Calculated properties

- the aqueous cleavage of the Ge-Ge bond of GeH2(OH)-GeH3 (a cluster model of germanium) by water, 3 further explicit waters, in pure water, direct path with no adduct: ωB97M-V/SMD//B3LYP-D4 (remark: this method missed its lab check; in ωB97M-V/SMD it lies below a neighboring minimum, so is no barrier from that side) ΔG‡(TS2, H transfer) measured from the separated reactants at 25 °C 129.0 kJ/mol
- native copper oxide modeled as Cu2O(100) with 5.6 bridging OH nm⁻², acetylacetone (enol) adsorbed, 1.43 nm² supercell: HSE06-D3(BJ)//r2SCAN+rVV10 (remark: not checked against measurements) molecular adsorption energy (negative if bound) -0.91 eV
- InP(100)-(2×2), ending in P dimers with one H each, etch step *In + *PH2 + HF(g) → *In-F + PH3(g) (HF turning PH2 into PH3; once the site has reacted with 1 HF), 1.39 nm² cell: HSE06-D3(BJ)//r2SCAN+rVV10 (remark: not checked against measurements; a spin crossing wasn't calculated; the product is barely a minimum) activation energy of the reverse reaction, measured from the adsorbed products -0.01 eV
- amorphous In-Ga-Zn oxide (In:Ga:Zn = 4:2:3), O atom (bonded to 2 In and 2 Zn; 3.59 Å from the defect) at an O vacancy holding two H (charge +2; as one H on metal and a hydroxyl; the missing O was bonded to 3 In; nearest metals In at 2.1 Å, In at 2.5 Å, Zn at 2.8 Å, In at 2.9 Å and Zn at 3.4 Å): LAK on r2SCAN geometries (remark: such values missed their lab check; a learned potential made the glass) electric quadrupole coupling constant C_Q of the O-17 nucleus 1.92 MHz
- initially bare amorphous InGaZnO4, after adsorbing 12.0 HCl per nm², removal of one surface atom as InCl3(g), 1.16 nm² cell: HSE06//r2SCAN+rVV10 (remark: not checked against measurements; a rebuilt layer, which a real surface needn't reach; an upper bound; one patch of a glass that a learned potential made) removal energy at the easiest site found, with any ligands taken from the surface 1.48 eV
- gaseous IrCl2, name: iridium dichloride: binary-encounter-Bethe (BEB) theory on Hartree-Fock orbitals with an ωB97M-V threshold (remark: not checked against measurements; Hartree-Fock's electronic state may differ from DFT's) electron-impact total ionization cross section (TICS) at 12 eV 0.121 Å², electron-impact total ionization cross section (TICS) at 15 eV 1.23 Å², electron-impact total ionization cross section (TICS) at 20 eV 3.81 Å², electron-impact total ionization cross section (TICS) at 30 eV 7.32 Å², electron-impact total ionization cross section (TICS) at 50 eV 10.1 Å², electron-impact total ionization cross section (TICS) at 70 eV 10.7 Å²
- HF-assisted hydrolysis of the Si-F bond of SiH2(SiH3)-F (cluster model of halogen-etched Si) in water, extra explicit waters: 3, etchant: 1 M, mechanism: associative: PBE0-D3(BJ)/SMD//B3LYP-D4 (remark: this method missed its lab check; no saddle was found, so a constrained structure stands in for it) activation free energy from the separated reactants to the first transition state (Si–O bond formation) at 25 °C 39.4 kJ/mol
- amorphous 5:1:3 indium-gallium-zinc oxide, Zn atom (bonded to 4 O; 2.47 Å from the defect) at an O vacancy holding one H (charge +1; as H on metal; the missing O was bonded to 2 In and 2 Zn; nearest metals Zn at 1.7 Å, In at 2.5 Å, In at 2.7 Å, Zn at 2.8 Å and Ga at 3.1 Å): LAK on r2SCAN geometries (remark: such values missed their lab check; a learned potential made the glass; includes a lasting rearrangement of the glass) ⁶⁷Zn NQCC (C_Q) 24.4 MHz
- m-ZrO2, oxygen–chlorine defect pair (O_i–Cl_O), charge +1, on the O site with 3 Zr at 2.05 to 2.16 Å, atom: Zr with 6 O at 2.03 to 2.32 Å and 1 Cl at 2.45 Å, 2.5 Å from the defect: HSE06 ΔSCF on r2SCAN geometries (remark: such values missed their lab check, which had only other elements) Zr 3d binding energy shift with respect to the pristine bulk 0.25 eV
- pair of neutral C and Sb atoms in vacuum, lowest-energy electronic solution found, head-on encounter, energy as ECM: scalar-relativistic Hartree-Fock (remark: not checked against measurements) r_min(E = 1 eV) 1.615 Å, r_min(E = 3 eV) 1.527 Å, r_min(E = 10 eV) 1.362 Å, r_min(E = 30 eV) 1.153 Å, r_min(E = 100 eV) 0.877 Å, r_min(E = 300 eV) 0.644 Å
- HfZrO4 (space group Pc), germanium substituting for hafnium (GeHf), polar orthorhombic phase, Hf and Zr in alternate (001) planes, charge +1, spin 1/2, about C1 symmetry, nucleus: Zr with 7 O at 2.01 to 2.39 Å, 2.39 Å from the atom with the most spin: r2SCAN on HSE06 geometries quadrupolar coupling constant of ⁹¹Zr -49.7 MHz, local spin population from Voronoi analysis -0.005 electrons
- α-cristobalite SiO2(101) with 4.9 single silanols per nm², Al atom (in C2H6AlO; bonded to O and C, and to 2 O of the surface) of the adsorbed product of the step O-AlEt2* + H2O → O-AlEt(OH)* + C2H6 (earlier: AlEt3 monomer binds at O-H and loses Et as C2H6), coverage 0.61 per nm²: r2SCAN ΔSCF on r2SCAN+rVV10 geometries (remark: not checked against measurements; the product may have lower forms) Al 2p3/2 CLS (reference: Al coordinated to 3 C in a free Et3Al molecule) 0.63 eV, initial-state part of the Al 2p3/2 shift (relative to Al bonded to 3 C in gaseous AlEt3) 0.92 eV, final-state (screening) part of the Al 2p3/2 shift (relative to Al bonded to 3 C in gaseous AlEt3) -0.29 eV
- Ni(CH2CHCH2)2 on Ni(111): detailed balance with unit sticking on optB88-vdW//rev-vdW-DF2 (remark: the same calculation in rev-vdW-DF2 missed its lab check on binding energies) log10 of the rate constant for desorption in s⁻¹ at 200 °C -3.2, log10 of the rate constant for desorption in s⁻¹ at 300 °C 0.5, log10 of the rate constant for desorption in s⁻¹ at 400 °C 3.0
- gaseous SnCl3(NiPr2), name: trichloro(diisopropylamido)tin: binary-encounter-Bethe (BEB) theory on Hartree-Fock orbitals with an ωB97M-V threshold (remark: not checked against measurements) electron-impact total ionization cross section (TICS) at 70 eV 29.1 Å², electron-impact total ionization cross section (TICS) at 100 eV 28.3 Å², electron-impact total ionization cross section (TICS) at 200 eV 22.3 Å², electron-impact total ionization cross section (TICS) at 500 eV 13.0 Å², electron-impact total ionization cross section (TICS) at 1000 eV 7.83 Å²
- non-crystalline SiCN hydrogenated to 39 at.% H (cell formula Si36N22C28H54), reaction Si-C + H2S → Si-SH + H-C of one molecule with one Si-C bond, pre-reaction complex at one representative 1.84 Å Si–C bond, attacked Si coordinated by 2 N and 2 C, leaving C by 2 H and 2 Si at 106°, 113° and 114° to that bond: r2SCAN+rVV10 (remark: the glass is a bond-switching model) d(Si–C) between the attacked and leaving atoms 1.87 Å, distance between the attacked Si and the S of the molecule 3.33 Å, distance between the attacking molecule's sulfur and the transferring hydrogen 1.35 Å, C···H distance (leaving atom to transferred atom) 2.77 Å
- the gas-phase dissociation SiF2(NEt2) → SiF2 + NEt2: PBE0-D3(BJ)//ωB97X-D3(BJ) (remark: not checked against measurements) BDE at 0 K 2.08 eV